Computed values

formula; system; method; remark; thermodynamic charge-state transition energy (+3/+1) measured from the valence band top of amorphous InGaZnO₄ [eV]
O-deficient site (V_O) with added H close to the a-SiO₂/a-InGaZnO₄ interface; depth in a-InGaZnO₄ = 0.7 Å, relative to interface 2; HSE06; "one site in one model; one charge is only metastable; the glass itself may hold the carrier; the passivant doesn't stay bonded at the defect; includes a wider rearrangement of the stack; its depth differs with its charge; this method missed its lab check"; 2.88